Zr2PtZn in P4mm, No. 99 by rVV10 => DOS near EF (about ±0.4 eV) 0.617 states/eV per atom
AlMo3C2N2 in P-3m1, No. 164, oxygen atom occupying a nitrogen lattice site, dopant: O, 25% by LAK => DOS near EF (about ±0.4 eV) 0.243 states/eV per atom
KBiF6 in P42/mcm by HSE06@PBE => theoretical HOMO-LUMO gap 5.226 eV
PtPdGeSi in Pmc21, (010) surface, 12.3 Å film by r2SCAN => DOS near EF (about ±0.2 eV) 0.441 states/eV per atom
Au2CuSn3 in P-3m1, No. 164 by SevenNet-0 (machine-learned potential) => single-crystal elastic constant C44 16.37 GPa, Poisson's ratio (Hill) 0.422
HfMoAs2 in Imm2, No. 44, neutral arsenic vacancy (next to 4 Hf and 2 Mo), 36-atom host supercell by PBEsol => DOS near EF (about ±0.4 eV) 0.357 states/eV per atom
Mg2Zn2HF7 in Cm, No. 8 by PET-MAD-S 1.6 (machine-learned potential) => Voigt–Reuss–Hill shear modulus 42.78 GPa, Hill-averaged Young's modulus 111.1 GPa, max. Γ phonon freq. (computed cell) 1561 cm^-1, energy relative to the composition-weighted average of MgZnF4 and MgZnH4 in their P-421m forms -19.75 meV/atom, Poisson's ratio (Hill) 0.299, longitudinal sound speed in the polycrystalline material 6.134 km s⁻¹
MgS2 in R-3m, No. 166, (11-20) surface plane, thickness t = 3.9 Å by PBEsol => electron affinity χ 3.94 eV